[CHGNet 0.3.0 (machine-learned potential)] Sr2Bi2O7 (space group No. 74): atomic volume = 15.8 A^3/atom
[PBEsol+D3(BJ)] Cs2BaCl4 (space group No. 139): calculated minimum direct energy gap = 4.689 eV